First-principles data

rev-vdW-DF2//r²SCAN+rVV10 predicts that the reaction Hf* + 4 F* + 2 H(Me2amd)(g) → Hf vacancy + HfF2(Me2amd)2(g) + 2 HF(g) (Me2amd = N,N'-dimethylacetamidinate) at a top Hf atom (originally bonded to 6 F) on HfF4 in the amorphous phase (1.39 nm² cell) (remark: r2SCAN+rVV10 missed its lab check on which materials etch; one site of one small amorphous model) has an energy change of the overall reaction per etched atom of 2.94 eV.
ωB97M-V//r²SCAN+rVV10 gives the etch reaction InF3(s) + CF3COOH(g) → InF2(CF3COO)(g) + HF(g) of crystalline InF3 [R-3c] (remark: only r2SCAN+rVV10 has a lab check's verdict) an energy change of the overall reaction per etched atom of 2.99 eV.
ωB97M-V//r²SCAN+rVV10 gives the reaction Zr* + 4 F* + 4 Ga(NMe2)3(g) → Zr(NMe2)4(g) + 4 GaF(NMe2)2(g) at the added Zr atom (originally bonded to 6 F) on β-ZrF4(100) slab with one ZrF4 unit added (1.54 nm² cell) (remark: r2SCAN+rVV10 missed its lab check on which materials etch) an energy change of the overall reaction per etched atom of 4.18 eV.
r²SCAN+rVV10 gives the etch reaction Ni(s) + 2 HCl(g) + 2 CO(g) → NiCl2(CO)2(g) + H2(g) of bulk Ni [Fm-3m] (remark: not checked against measurements) an energy change of the overall reaction per etched atom of -0.95 eV.
HSE06-D3(BJ)//r²SCAN+rVV10 gives the reaction Cu* + Cl* + H2O(g) → Cu vacancy + Cu(OH)(g) + HCl(g) at a top Cu atom (originally bonded to 3 Cl) on (110) surface of CuCl (1.60 nm² cell) (remark: r2SCAN+rVV10 missed its lab check on which materials etch; the whole slab distorted, so it may not be the real surface) an energy change of the overall reaction per etched atom of 4.34 eV.
ωB97M-V//r²SCAN+rVV10 gives the reaction In* + 3 F* + 3 CH3COOH(g) → In vacancy + In(CH3COO)3(g) + 3 HF(g) at a top In atom (originally bonded to 3 O and 3 F) on F-terminated bixbyite In2O3(111) (3.4 F nm⁻²) (1.78 nm² cell) (remark: r2SCAN+rVV10 missed its lab check on which materials etch) an energy change of the overall reaction per etched atom of 5.16 eV.
RPBE//r²SCAN+rVV10 predicts that the etch reaction SnF4(s) + 4 HCOOH(g) → Sn(HCOO)4(g) + 4 HF(g) of bulk SnF4 [I4/mmm] (remark: only r2SCAN+rVV10 has a lab check's verdict) has an energy change of the overall reaction per etched atom of 0.67 eV.
RPBE//r²SCAN+rVV10 predicts that the reaction La* + 3 Cl* + 3 HBr(g) → La vacancy + LaBr3(g) + 3 HCl(g) at a top La atom (originally bonded to 8 Cl) on (10-10) surface of LaCl3 (1.96 nm² cell) (remark: r2SCAN+rVV10 missed its lab check on which materials etch) has an energy change of the overall reaction per etched atom of 2.08 eV.
r²SCAN+rVV10 predicts that the reaction Y* + 3 CH3COOH(g) → Y vacancy holding 3 H + Y(CH3COO)3(g) at a top Y atom (originally bonded to 5 O) on clean (111) surface of bixbyite Y2O3 (1.94 nm² cell) (remark: this method missed its lab check on which materials etch) has an energy change of the overall reaction per etched atom of -1.03 eV.
r²SCAN+rVV10 gives the reaction Co* + 2 Cl* + 2 PEt3(g) → CoCl2(PEt3)2(g) at the added Co atom (originally bonded to 4 Cl) on CoCl2(10-14) with a single CoCl2 unit added (1.49 nm² cell) (remark: not checked against measurements; another spin state is close in energy) an energy change of the overall reaction per etched atom of -1.82 eV.
HSE06-D3(BJ)//r²SCAN+rVV10 gives the reaction Hf* + 4 F* + 4 Sn(acac)2(g) → Hf vacancy + Hf(acac)4(g) + 4 SnF(acac)(g) at a top Hf atom (originally bonded to 6 F) on amorphous HfOF2 (1.39 nm² cell) (remark: r2SCAN+rVV10 missed its lab check on which materials etch; one site of one small amorphous model) an energy change of the overall reaction per etched atom of 1.69 eV.
ωB97M-V//r²SCAN+rVV10 predicts that the reaction Sr* + 2 F* + NH3(g) → Sr vacancy + SrF2(NH3)(g) at a top Sr atom (originally bonded to 7 F) on (111) surface of SrF2 (1.29 nm² cell) (remark: not checked against measurements) has an energy change of the overall reaction per etched atom of 6.02 eV.
HSE06-D3(BJ)//r²SCAN+rVV10 gives the reaction Zr* + 4 F* + 3 CH3OH(g) → Zr vacancy + ZrF(OCH3)3(g) + 3 HF(g) at a top Zr atom (originally bonded to 6 F) on ZrF4 in the amorphous phase (1.39 nm² cell) (remark: r2SCAN+rVV10 missed its lab check on which materials etch; one site of one small amorphous model) an energy change of the overall reaction per etched atom of 3.94 eV.
HSE06-D3(BJ)//r²SCAN+rVV10 predicts that the etch reaction 1/2 Ga2O3(s) + 3 Hdmae(g) → Ga(dmae)3(g) + 1.5 H2O(g) (dmae = 2-dimethylaminoethoxide) of crystalline Ga2O3 [C2/m] (remark: only r2SCAN+rVV10 has a lab check's verdict) has an energy change of the overall reaction per etched atom of 0.57 eV.
RPBE//r²SCAN+rVV10 predicts that the reaction Al* + 3 F* + NH3(g) → Al vacancy + AlF2(NH2)(g) + HF(g) at a top Al atom (originally bonded to 3 O and 3 F) on fluorinated α-Al2O3(0001) with 15.3 F/nm² (1.37 nm² cell) (remark: r2SCAN+rVV10 missed its lab check on which materials etch) has an energy change of the overall reaction per etched atom of 3.30 eV.
RPBE//r²SCAN+rVV10 gives the reaction Hf* + 4 F* + 2 CH3CN(g) → Hf vacancy + HfF4(CH3CN)2(g) at a top Hf atom (originally bonded to 6 F; already out on the surface, 6.3 Å from its lattice site) on fluorinated monoclinic HfO2(-111), with 18.3 F per nm² (in a rebuilt form of the surface, 1.31 nm² cell) (remark: not checked against measurements; the surface has many rebuilt forms, and lower ones may exist; the surface is metastable, as it has a lower form) an energy change of the overall reaction per etched atom of 0.22 eV.